InBNP (space group P3m1), (11-20)-oriented surface, 5.1 Å film
functional: PW91
remark: doubtful: it includes the strain energy of another functional's geometry
surface energy: 0.76 J/m²